formula	space group	system	functional	remark	result
ZrSe2I2	C2/m	-	LDA	doubtful: it includes the strain energy of another functional's geometry	E_f -1.1 eV atom⁻¹
Sr4Ca3Zn2	C2/m	(010) surface, thickness t = 4.2 Å	r²SCAN	-	workfunction 2.5 eV